| crystal | theory | result |
|---|---|---|
| Fd-3m TiW(110) [bcc (110)] on P212121 Ag2SiO3(011) | r2SCAN+rVV10 | shortest distance across 2.04 Å; interface dipole 0.47 eV |
| Fm-3m Pt(111)/R-3m Bi2Se3(0001) junction | r2SCAN+rVV10 | shortest distance across 2.41 Å; interface dipole 0.84 eV |
| P4/mbm Nb3B2(100)/P3221 SiO2(10-10) junction | r2SCAN+rVV10 | shortest distance across 1.92 Å |
| Cmcm TiSi2(001)/P63/mmc CuAlO2(10-10) junction | r2SCAN+rVV10 | shortest distance across 1.76 Å; interface dipole 0.93 eV |
| P63/mmc NiAs(10-11)/R-3m SrNiF6(11-20) junction | r2SCAN+rVV10 | shortest distance across 1.88 Å; interface dipole -2.74 eV |
| Pnma IrSi(010) on I-42d ZnSiAs2(101) | r2SCAN+rVV10 | shortest distance across 2.40 Å; interface dipole 0.34 eV |
| Fm-3m Pb(100)/R-3c IrF3(10-11) junction | r2SCAN+rVV10 | shortest distance across 2.21 Å; interface dipole -3.52 eV |
| Pnma TiSi(001) on F-43m ZnS(110) | r2SCAN+rVV10 | shortest distance across 2.21 Å; interface dipole -0.72 eV |
| I4/mmm In(001)/P42/mnm SnO2(110) junction | r2SCAN+rVV10 | shortest distance across 2.33 Å; interface dipole -1.86 eV |
| P-6m2 TaN(10-10)/P-3m1 CaZn2P2(0001) junction | r2SCAN+rVV10 | shortest distance across 2.16 Å; interface dipole 0.64 eV |
| Fm-3m HoTe(100) on I4/mmm Sr3Ti2O7(001) | r2SCAN+rVV10 | shortest distance across 2.01 Å; interface dipole 1.98 eV |
| Pm-3m ScAl3(110)/F-43m BN(110) junction | r2SCAN+rVV10 | shortest distance across 2.04 Å; interface dipole -0.98 eV |